DFT results

O-site N near the a-Al2O3/a-InGaZn4O7 interface, d = 0.0 Å from interface 1 into a-Al2O3, first shell 2 Al / 2 Zn by HISS (remark: one site in one model; a metastable level in HSE06; the same calculation in HSE06 missed its lab check) -> transition level above valence band of amorphous InGaZn4O7 (0/-1) 2.03 eV
Hf-site Zn near the a-HfO2/a-InGaZn4O7 interface, layer: amorphous HfO2, distance from interface 2: 1.9 Å, bonded atoms: 8 O by HSE06 hybrid DFT (remark: one site in one model; one charge is only metastable; involves a charge at which the stack's own anions bond to each other; not converged with the cell's size; a charge may be bound only by the small cell; this method missed its lab check) -> transition level above valence band of amorphous InGaZn4O7 (0/-1) 2.62 eV, transition level below conduction band of amorphous InGaZn4O7 (0/-1) -0.15 eV, transition level above valence band of amorphous HfO2 (0/-1) 2.59 eV, transition level below conduction band of amorphous HfO2 (0/-1) 2.97 eV